When an O atom (neighbours Zn at 1.97 Å (which has 4 O), In at 2.18 Å (6 O), In at 2.21 Å (5 O), In at 2.27 Å (4 O); 2.56 Å from the defect) at an O vacancy with one H 3.7 Å away (charge 0; as H on metal; the missing O was bonded to 2 In and 1 Ga; the metals nearest to the vacant site are In at 2.0 Å, Zn at 2.2 Å, Zn at 2.6 Å, Zn at 2.7 Å and Ga at 2.9 Å) in amorphous InGaZnO4 (cooled at 270 K/ps) is calculated with r²SCAN (remark: not checked against measurements; a learned potential made the glass; it may ionize in a larger cell), the ¹⁷O isotropic hyperfine coupling constant is -138 MHz, the smallest-magnitude ¹⁷O A-tensor principal component is -124 MHz, the ¹⁷O hyperfine principal value (intermediate in magnitude) is -125 MHz and the principal ¹⁷O HFCC (largest in magnitude) is -166 MHz.
We ran LAK on r2SCAN geometries on an O atom (neighbours Ga at 1.85 Å (which has 4 O), Ga at 1.86 Å (3 O), Ga at 1.89 Å (4 O); 2.87 Å from the defect) at an O vacancy holding one H (charge 0; as H on metal; the missing O was bonded to 3 Ga; nearest metals Ga at 1.6 Å, Ga at 1.7 Å, Ga at 2.3 Å, Ga at 3.3 Å and Ga at 3.4 Å) in amorphous Ga-Zn oxide (Ga:Zn = 5:1) (remark: not checked against measurements; a learned potential made the glass; this form is never the stable one in HSE06) and found that its ¹⁷O isotropic hyperfine coupling constant is -50.3 MHz, its smallest-magnitude ¹⁷O A-tensor principal component is -45.1 MHz, its ¹⁷O hyperfine principal value (intermediate in magnitude) is -45.1 MHz and its principal ¹⁷O HFCC (largest in magnitude) is -60.6 MHz.